First-principles data

| crystal | symmetry | functional | remark | formation enthalpy [eV atom⁻¹] |
|---|---|---|---|---|
| monoclinic In4Se3S | Cm | PET-OMAD-S+D3(BJ) (machine-learned potential) | - | -0.5 |
| orthorhombic vanadium chromium arsenide VCrAs2 | Pmc21 | MACE-MPA-0 (machine-learned potential) | - | -0.3 |
| L21 ZrCu2Al | - | SevenNet-l3i5 (machine-learned potential) | - | -0.4 |
| rhombohedral YBiAlGaO6 | R3 | WC | doubtful: it includes the strain energy of another functional's geometry | -2.5 |
| tetragonal potassium palladium fluoride K2PdF4 | I4/mmm | revPBE | - | -2.1 |
| monoclinic SnGeSi2O8 | Pm | WC | doubtful: it includes the strain energy of another functional's geometry | -2.1 |
| Hf3CoNiSi3 | Cmc21 | r²SCAN+rVV10 | - | -0.9 |
| trigonal TiPt2S2Se4 | P3m1 | DFT (LDA) | - | -0.7 |
| tetragonal Sr4Al2TaNbO12 | I4/mmm | WC | doubtful: it includes the strain energy of another functional's geometry | -3.2 |
| monoclinic Pt2SSeTe2 | Pm | PBE+D3(BJ) | - | -0.4 |
| orthorhombic BaCaSr2Zr4O12 | Imm2 | MACE-MPA-0 (machine-learned potential) | - | -3.3 |
| rhombohedral KLiTaNbO6 | R3 | r²SCAN+rVV10 | doubtful: it includes the strain energy of another functional's geometry | -2.9 |